First-principles data

## AlTlCu2Se4 in I-4
SevenNet-l3i5 (machine-learned potential) results
bulk modulus B: 57 GPa

## InSc2ZnN in P4/mmm
hybrid DFT (HSE06) results
N(E) within ~0.2 eV of EF: 0.158 states/eV per atom

## PdIrNb2 in P4/mmm
SevenNet-0 (machine-learned potential) results
remark: without LO-TO splitting
highest optical phonon frequency at Γ: 172 cm⁻¹

## AlB5N6 in P3m1, at p = 2.5 GPa
DFT-PBEsol results
remark: without LO-TO splitting
highest optical phonon frequency at Γ: 1253 cm⁻¹

## ordered Mg0.6Zn0.1Cd0.3 in Cm
SCAN results
remark: doubtful: it includes the strain energy of another functional's geometry
alloy formation enthalpy from the Immm parent compounds Mg3Zn2 and Mg3Cd2: 7.233 meV/atom

## ZnN2F2 in C2/m
DFT (LDA) results
formation energy: -1.5 eV atom⁻¹

## ZnNaRbO2 in C2/c
r2SCAN+D3(BJ) results
average electron effective mass: 0.35 m_0

## W4Se5STe2 in P1
HISS results
calculated electronic band gap: 1.4 eV

## MnMg3Se4 in P-42m
DFT (r2SCAN) results
remark: doubtful
reciprocal of the direction-averaged inverse hole effective mass: 0.950 m_0

## ZnAl2SiN4 in I-42m
hybrid DFT (HSE06) results
formation energy: -1.2 eV atom⁻¹

## InGaBaS4 in P4/nbm
DFT-PBEsol results
static dielectric constant ε0: 10

## Zn2AuLa3 in P4/mmm
hybrid DFT (HSE06) results
formation energy: -0.5 eV atom⁻¹